First-principles data

| formula | symmetry | system | method | remark | result |
|---|---|---|---|---|---|
| β-Ga2O3 | C2/m | Fe on Ga's site next to Li on Ga's site, charge +1, spin 3, on the Ga site with 4 O at a mean 1.84 Å and the Ga site with 6 O at a mean 2.00 Å, about C1 symmetry, nucleus: O with 3 Ga at 1.85 to 2.01 Å, 5.79 Å from the atom with the most spin | HSE06 | - | ¹⁷O A-tensor eigenvalue of smallest magnitude -2.09 MHz; intermediate-magnitude principal value of the ¹⁷O hyperfine tensor -2.13 MHz; principal component of A(¹⁷O) with the largest absolute value -15.7 MHz; core correction A<sub>1c</sub> to the ¹⁷O Fermi-contact hyperfine coupling 3.79 MHz |
| clean TiO<sub>2</sub> anatase (101) | - | reaction Ti(OiPr)4 → Ti(OiPr)3* + OiPr* (dissociative adsorption), A = 1.16 nm² per surface cell | rev-vdW-DF2//r2SCAN+rVV10 | r2SCAN+rVV10 missed its lab check on barriers; a higher saddle may lie on the way; crowded by its periodic images; the saddle covers only a later part of the step; the saddle covers only part of the step | backward reaction barrier 0.22 eV |
| 4H-silicon carbide | P6<sub>3</sub>mc | aluminum–silicon complex (Al<sub>Si</sub>–Si<sub>C</sub>), on the quasi-cubic site of C and the quasi-cubic site of Si, net spin 0 μB at charge +1 and 1 μB at charge 0 | HISS | such values missed their lab check | vertical emission energy for radiative electron capture at charge state +1 2.25 eV; E<sub>opt</sub> (vertical), electron photoionization to the conduction band from charge 0 3.34 eV; vertical emission energy for radiative hole capture at charge state 0 0.34 eV; Franck-Condon photoionization energy for hole release from charge +1 1.43 eV |
| a-GaZnO (Ga:Zn = 1:1) | - | O atom (bonded to 2 Ga and 2 Zn at 1.88 to 2.16 Å), pristine, quenched model 3 | HSE06 on r2SCAN geometries | such values missed their lab check; a learned potential made the glass | ¹⁷O C_Q 2.12 MHz |